DFT results

Formula & Space group & Case & Functional & Remark & Result \\
\hline
ferroelectric o-phase (Pca21) Hf0.5Zr0.5O2 (001) layer between two grounded Ti-terminated TiN (111) contacts & - & 8 cation planes thick, ordered alloy, rock-salt TiN strained to fit the film, abrupt single-domain model, polarization counted from cubic fluorite, with 1/2 N added for each outermost cation at its top interface, polarized away from the top interface, at the interface that the polarization points toward & r²SCAN+rVV10 & not checked against measurements; the film became distorted at an interface; the film reconstructed here & 2D density of Zr(film)···Ti(electrode) close contacts 13.9 per nm²; min. contact length (film Zr to electrode Ti) 2.89 Å; mean separation of film Zr and electrode Ti atoms in contact across the interface 3.37 Å \\
one F atom replacing one O atom in a-Ga2O3 & - & at an O site originally bonded to Ga at 1.86 Å, Ga at 1.86 Å, Ga at 1.89 Å & r2SCAN & a learned potential made the glass; not checked against measurements; one site in one model; may include the glass's own relaxation & (+1/−1) thermodynamic transition level below the conduction band edge -0.19 eV \\
gas-phase reaction InMe2(NCO) → InMe2 + NCO & - & - & PBE0-D3(BJ) & - & d(In-N) to the leaving ligand in the reactant 2.075 Å; Σ(Wiberg-Mayer bond orders) to the leaving ligand 0.68; relaxed force constant of the breaking bond 197 N/m; QTAIM charge of the leaving ligand in the reactant -0.72 e; electronic dissociation energy to frozen fragments 428 kJ/mol \\
amorphous In-Ga-Zn oxide (In:Ga:Zn = 5:1:6) & - & O atom (bonded to 1 In and 3 Zn; to 2 In and 2 Zn without the defect; 3.96 Å from the defect) at an O vacancy holding two H (charge 0; as two H on metals; the missing O was bonded to 2 In and 1 Ga; nearest metals Ga at 1.8 Å, In at 2.1 Å, Zn at 3.0 Å, In at 3.2 Å and Zn at 3.4 Å) & r2SCAN & such values missed their lab check; a learned potential made the glass; includes a lasting rearrangement of the glass & ¹⁷O QCC (C_Q) 1.60 MHz; electric-field-gradient (EFG) asymmetry η 0.84 \\
amorphous InGaZnO4 of low density (5.24 g/cm³) & - & In atom (neighbours O at 2.07, 2.09, 2.20, 2.22 and 2.32 Å; nearest metal Zn at 2.82 Å; 5.71 Å from the defect) at an O vacancy holding one H (charge 0; as H on metal; the missing O was bonded to 1 In, 1 Ga and 1 Zn; nearest metals Zn at 2.1 Å, Ga at 2.2 Å, In at 2.3 Å, Zn at 2.8 Å and In at 3.0 Å) & HSE06 on r²SCAN geometries & not checked against measurements; a learned potential made the glass; this method's Ga and In couplings were 30 to 70% too small in two measured radicals; the isotropic part lacks core polarization; this form is never the stable one in HSE06 & ¹¹⁵In hyperfine tensor average (Axx + Ayy + Azz)/3 51.2 MHz; principal value of A(¹¹⁵In) with the smallest magnitude 50.6 MHz; ¹¹⁵In hyperfine coupling tensor principal component (intermediate in magnitude) 50.8 MHz; largest-magnitude principal value of the ¹¹⁵In hyperfine tensor 52.1 MHz \\
Rh(111) (clean surface) & - & surface Rh atom (bonded to 9 Rh, and to O of the adsorbate; 0.1 Å above the adsorbate-free surface's top heavy atom) beside reacted AlMe2(OiPr) (split into C4H10AlO (on Rh) and CH3 (on Rh)), coverage 1.01 per nm² & PBEsol ΔSCF on r²SCAN+rVV10 geometries & its lab check passed, but had no case like this; other products may be lower & Rh 3d5/2 BE (vs. EF, one-point calibration to experiment) 307.05 eV; Rh 3d5/2 binding energy shift relative to the substrate peak -0.16 eV \\
substitutional F at the Mo site 1.5 Å below the Si-terminated Mo3Si(110) surface & - & F relaxes off the site & rev-vdW-DF2 & metastable, as the impurity lies lower away from the site & signed vertical distance of F above the clean slab's top atoms 0.06 Å; off-centre displacement of the fluorine atom 1.93 Å; minimum F–Mo interatomic distance 2.12 Å; minimum F–Si interatomic distance 2.44 Å; Bader charge on F -0.75 e; maximum relaxation distance of any host atom 0.20 Å \\
gas-phase dissociative electron attachment e⁻ + GeMe2Cl2 → GeMeCl2 + CH3⁻ & - & - & r²SCAN-D4//ωB97X-D3(BJ) & not checked against measurements & thermochemical threshold at 0 K 3.21 eV \\
[In(C4H3O4)(OH)(H2O)4]⁺ cation in water & - & octahedral, singlet, ligand bound by 1 carboxyl O, protonated at carboxyl O; ligand, in any protonation state: maleate & ωB97M-V/SMD//B3LYP-D4 with no outer waters & - & HOMO energy -10.456 eV; E_LUMO (possibly a diffuse state) -0.086 eV; solvation energy from a continuum solvent model -351.5 kJ/mol; dipole moment about the center of mass 9.79 D \\
SiF2(SH)⁺ formation from gas-phase SiF3(SH) (e⁻ + SiF3(SH) → SiF2(SH)⁺ + F + 2e⁻) & - & - & PBE0-D3(BJ)//ωB97X-D3(BJ) & not checked against measurements & thermochemical threshold at 0 K 14.59 eV \\
the reaction CHCHCO* + O* → CCHCO* + OH* on Ru(0001) & - & - & r²SCAN+rVV10//rev-vdW-DF2 & the same calculation in rev-vdW-DF2 missed its lab check & activation energy relative to the separately adsorbed reactants 1.66 eV \\
a-InGaO (In:Ga = 1:1) & - & O atom (bonded to 2 In and 1 Ga at 1.92 to 2.24 Å), defect-free, quenched sample 1 & r2SCAN & such values missed their lab check; a learned potential made the glass & ¹⁷O QCC (C_Q) 3.76 MHz; electric-field-gradient (EFG) asymmetry η 0.26 \\
hydroxylated monoclinic HfO2(-111), with 2.3 terminal OH and 2.3 bridging OH per nm² & - & C atom (in CHO2; bonded to H and 2 O) of reacted HCOOH (split into CHO2 (on Hf) and H (on O)), coverage 0.76 per nm² & r²SCAN+rVV10 & other products may be lower & d_C-H 1.10 Å; shortest C–O bond length 1.25 Å; longest C–O bond 1.27 Å; height h above the top non-H atom of the adsorbate-free slab 0.8 Å \\
NiAl(110) (clean surface) & - & Sn atom (in ClSn; bonded to Cl, and to Ni of the surface) of reacted SnCl4 (split into Cl3Sn (on Al and Ni) and Cl (on Al and Ni)), coverage 1.08 per nm² & r²SCAN on r²SCAN+rVV10 geometries & other products may be lower & Sn Bader charge (ground state) 0.91 e; final-state Bader charge of Sn, including the core-hole charge 0.81 e; increase in the adsorbate's Bader electron population with the core hole (an overestimate of the charge transfer) 1.01 \\
unmodified copper (100) & - & ordered monolayer of the carboxylic acid C5H10O2 (R-COOH → RCOO* + ½ H2, R = butyl), 5.26 molecules per nm², 2 per cell & rev-vdW-DF2 & not checked against measurements & monolayer formation energy per molecule from the uncoated substrate and the vapor (negative values favorable) -1.20 eV; area-normalized reaction energy with respect to the uncoated substrate and the vapor (negative values favorable) -6.3 eV/nm²; work function Φ of the uncoated substrate 4.81 eV \\
amorphous In-Zn oxide (In:Zn = 2:1) & - & Zn atom (bonded to 4 O; 1.87 Å from the defect) at an O vacancy (charge +2; the missing O was bonded to 3 In and 1 Zn; nearest metals Zn at 1.9 Å, In at 2.1 Å, In at 2.4 Å, In at 2.9 Å and In at 3.3 Å) & r2SCAN & not checked against measurements; a learned potential made the glass; includes a lasting rearrangement of the glass; without the cell's charged background, about 0.2 eV higher per unit of positive charge; with the core hole its sign may differ & initial-state chemical shift of the Zn 1s binding energy from its mean in the defect-free film 0.08 eV; Zn 1s binding energy shift in the initial-state approximation, relative to the same atom without the defect -0.09 eV \\
reaction Ti(N(CH3)2)2Cl* + Al(CH3)3Cl* → Ti(N(CH3)2)2(CH3)Cl* + Al(CH3)2Cl* on Al-terminated γ-TiAl(110) & - & - & optB88-vdW//rev-vdW-DF2 & the same calculation in rev-vdW-DF2 missed its lab check; a lower minimum lies just before the saddle; only an estimate, as no saddle converged & activation energy relative to the separately adsorbed reactants 1.49 eV \\
bixbyite In2O3 & Ia-3 & N on O's site next to interstitial H, charge 0, C1 symmetry & r2SCAN & - & H···O distance from the defect H atom to the nearest acceptor it points toward 2.006 Å; N–H bond length at the defect 1.026 Å; total spin magnetic moment 0 μB \\
fluorine atom adsorbed on the (111) surface of iridium & - & 1.7 F atoms/nm², most stable site & rev-vdW-DF2 & - & signed vertical distance of F above the clean slab's top atoms 2.03 Å; minimum F–Ir interatomic distance 1.96 Å; Bader charge on F -0.54 e \\
TaF5/C54-TiSi2(001) adsorption system with a bare substrate & - & coverage 0.64 per nm², reacted: split into TaF4 (on Si and Ti) and F (on Ti), 1 Ta-F bond opened & r²SCAN+rVV10 & not checked against measurements; the thin slab distorts; counts from the monomer, though the vapour can be largely dimers; the surface is metastable, as it has a lower form; other products may be lower & E_ads for reactive adsorption from the gas phase (negative if exothermic) -3.71 eV \\
aqueous conversion of [Ga(HCO3)(OH)(H2O)4]⁺ (octahedral, singlet, ligand bound by 1 O, protonated at O) to [Ga(CO3)(H2O)4]⁺ (octahedral, singlet, ligand bound by 2 O) & - & balanced by liquid water; ligand, in any protonation state: carbonate & r²SCAN-D4/SMD//B3LYP-D4 with no outer waters & not checked against measurements & ΔG°(25 °C) 16.9 kJ/mol \\
copper interstitial in amorphous AlN & - & charge -1, Fermi level at mid-gap, mean over cells' lowest sites & DD-PBE0 on r²SCAN geometries & not checked against measurements; a learned potential made the glass & E_sol vs. isolated Cu atom -0.74 eV \\
bare Mo(110) slab & - & reaction Hf(NMe2)4 → Hf(NMe2)3* + NMe2* (Hf(NMe2)4 = tetrakis(dimethylamido)hafnium) at a full inhibitor layer of aniline (bound by aniline → C6H6N* + ½ H2; 2.6 per nm²), 1.54 nm² cell, gas at 10 Pa & transition-state theory on r²SCAN+rVV10 & not checked against measurements; from a constrained structure, not a true saddle; the final products' energy is unknown; with estimated vibrations & lg(r_net / s⁻¹) per site, competing pathways excluded, T = 150 °C -34.4; lg(r_net / s⁻¹) per site, competing pathways excluded, T = 250 °C -29.1; lg(r_net / s⁻¹) per site, competing pathways excluded, T = 350 °C -25.4 \\
Cr3Si-type Mo3Sn & - & - & RPBE & not checked against measurements & spin-summed Fermi surface area 30.2 Å⁻²; Fermi velocity averaged over the Fermi surface 5.30 ×10⁵ m/s; Fermi-level DOS per atom 0.618 states/(eV atom) \\
amorphous Si2N2O with surface coverages of 1.7 nm⁻² for NH2, 3.4 nm⁻² for OH and 3.4 nm⁻² for NH & - & reaction O-H* + MoF6 → O-MoF5* + HF, 1.18 nm² cell, gas at 10 Pa & transition-state theory on r²SCAN+rVV10 & this method missed its lab check on sticking probabilities; its edge-sharing tetrahedra may be unusually reactive; one patch of a glass that a learned potential made; the slab has a lower form & log10 of the backward rate constant (s⁻¹) at 250 °C 5.2; log10 of the reaction probability at 250 °C -0.6 \\
gas-phase reaction CHCNH2 → CHCNH + H & - & - & CCSD(T)//PBE0-D3(BJ) & - & enthalpy of reaction at 298 K 361.8 kJ/mol \\
Ne–Tc pair (neutral atoms, isolated) & - & lowest electronic state found, relative to the separate atoms & scalar-relativistic PBE0 & not checked against measurements & pair interaction energy at an interatomic distance of 1.1 Å 45.32 eV; pair interaction energy at an interatomic distance of 1.2 Å 29.85 eV; pair interaction energy at an interatomic distance of 1.3 Å 19.38 eV; pair interaction energy at an interatomic distance of 1.4 Å 12.70 eV; pair interaction energy at an interatomic distance of 1.5 Å 8.496 eV; pair interaction energy at an interatomic distance of 1.6 Å 5.882 eV \\
amorphous In-Ga-Zn-O (In:Ga:Zn = 3:1:1) & - & O atom (bonded to 2 In and 2 Zn; 2.86 Å from the defect) at an O vacancy holding one H (charge -1; as H on metal; the missing O was bonded to 2 In and 1 Zn; nearest metals In at 1.6 Å, In at 2.1 Å, In at 2.2 Å, Zn at 2.6 Å and Zn at 3.1 Å) & HSE06 on r²SCAN geometries & such values missed their lab check; a learned potential made the glass; it may ionize in a larger cell; metals trap two of the electrons, and in HSE06 such forms are almost never as stable as charge +1 & ¹⁷O QCC (C_Q) -2.52 MHz \\
gaseous Ru(acac)(cod) & - & name: (acetylacetonato)(1,5-cyclooctadiene)ruthenium & ωB97M-V//ωB97X-D3(BJ) & - & Ru 4d AO contribution to the excess-electron MO (optimized anion) 86 %; Ru 5s AO contribution to the excess-electron MO (optimized anion) 7 %; r_rms of the extra electron's orbital in the relaxed anion 1.3 Å \\
AlN & - & substitutional Re on the Al site (Re_Al), charge +2, 2 unpaired electrons & r²SCAN + T-matrix & not checked against measurements; the defect's scattering is probably a little low; a weak resonance can come from the cell's size; leaves out scattering by the defect's spin or reorientation & ν_res for phonon scattering 2.5 THz \\
Br–Nb pair (neutral atoms, isolated) & - & lowest electronic state found, relative to the separate atoms & scalar-relativistic r²SCAN & not checked against measurements & pair interaction energy at an interatomic distance of 0.7 Å 688.1 eV; pair interaction energy at an interatomic distance of 0.8 Å 428.5 eV; pair interaction energy at an interatomic distance of 0.9 Å 276.8 eV; pair interaction energy at an interatomic distance of 1 Å 181.1 eV; pair interaction energy at an interatomic distance of 1.1 Å 119.3 eV; pair interaction energy at an interatomic distance of 1.2 Å 78.91 eV \\
the gas-phase reaction ZrCl3(O2CH) → ZrHCl3 + CO2 & - & - & ωB97M(2)//PBE0-D3(BJ) & not checked against measurements & enthalpy of reaction at 298 K 177.9 kJ/mol \\